[rVV10] ordered Sn₀.₅Ge₀.₅S (P4/mmm, No. 123): bulk modulus B = 58 GPa
[PET-MAD-S 1.6 (machine-learned potential)] indium monotelluride-II, P = 1.5 GPa: bulk modulus B = 44 GPa; vs expt.: InTe (6-coordinate, Fm-3m) at ambient pressure: bulk modulus = 69.7 GPa
[r²SCAN] hcp Sn (P63/mmc): bulk modulus B = 51 GPa; vs expt.: Sn (I41/amd): bulk modulus = 52 GPa
[r2SCAN+rVV10] Sn₃Se₂Te (P3̄m1, No. 164): bulk modulus B = 52 GPa